Calculated properties

HSE03 gives CoNi2Au3Sn6 [C2/m, No. 12] a calculated band gap of 0.00 eV.
vdW-DF-cx predicts that MgLa2Y(100) [I-4m2, No. 119] (12.3 Å thick film) has a calculated band gap of 0.00 eV.